Simulation summary

Q: What does r²SCAN ΔSCF on r²SCAN+rVV10 geometries give for an In atom (bonded to 2 C and N, and to O of the surface) of intact adsorbed (3-dimethylaminopropyl)dimethylindium on bare a-InGaZnO₄ surface (θ = 0.86 nm⁻²) (remark: not checked against measurements; one small patch, and a learned potential made the glass; partly dissociated, with a bond stretched by over 18%; at best metastable, as a reacted form is lower)?
A: The core-level In 3d5/2 binding-energy shift (relative to In bonded to 3 C and N in gaseous InMe2(dmp)) is 1.64 eV, the initial-state part of the In 3d5/2 shift (relative to In bonded to 3 C and N in gaseous InMe2(dmp)) is 2.47 eV and the final-state (screening) part of the In 3d5/2 shift (relative to In bonded to 3 C and N in gaseous InMe2(dmp)) is -0.83 eV.